compound  symmetry  case  functional  remark  elastic-constant Debye temperature TD [K]
ScIrCoGe  F-43m  -  DFT-PBEsol  -  330.0
K2PbCl4  C2/m  on the lattice of Rb2PbCl4  DFT-PBEsol  -  136.5
MgTaRu₂  P4/mmm  -  PBEsol+SOC  -  389.0
Cd₂NiC₁₀N₄O₈H₁₄Cl₄  P1̄  -  DFT-PBEsol  -  280.9
Pd₄NiCuSn₂  Pmmm  -  DFT-HSE06  -  300.7
In₃Ga₄AlN₈  Pm  -  PET-OMAD-S (machine-learned potential)  -  495.2
Al₅NPAs₃  Imm2  -  MACE-MPA-0 (machine-learned potential)  -  385.7
LaMn₂Sn₂N  Cmmm  -  PET-OMat-S (machine-learned potential)  -  280.3
FePdAl₂  P4/mmm  -  DFT-PBEsol  -  539.1
TiMoGe₂Si₂  F222  -  DFT-HSE06  -  575.9
Mg₃CrO₆  R3  -  DFT-PBEsol  -  596.5
MgNa₂SnTe₄  I4̄  -  DFT-r2SCAN  doubtful: it relaxed to a cell whose proportions differ from the given one's by over 8%  117.7